Task: estimate the MACE-MPA-0 (machine-learned potential) result for Ca₃ZnO in Pm3̄m, No. 221.
Answer: bulk elastic modulus 45 GPa

Task: estimate the SevenNet-0 (machine-learned potential) result for Cr2Co3Cu in P4/mmm.
Answer: bulk elastic modulus 162 GPa

Q: What does DFT-PBEsol give for Hf₅MnRh₄ in P4/mmm, No. 123?
A: The bulk elastic modulus is 191 GPa.

Q: What does MACE-MPA-0 (machine-learned potential) give for SrCdO2 in P4/mmm?
A: The bulk elastic modulus is 98 GPa.

Task: estimate the MACE-MPA-0 (machine-learned potential) result for NbCu₃ in Pm3̄m, No. 221.
Answer: bulk elastic modulus 125 GPa

Task: estimate the MACE-MPA-0 (machine-learned potential) result for Fe₂Ni₉Pb in P4/mmm, No. 123.
Answer: bulk elastic modulus 177 GPa

Q: What does PET-OMAD-S (machine-learned potential) give for Zn₂SnPbAs₂Sb₂ in Ama2, No. 40?
A: The bulk elastic modulus is 48 GPa.

Task: estimate the N12 result for BaZrSe₃ in I4/mcm, No. 140.
Answer: bulk elastic modulus 62 GPa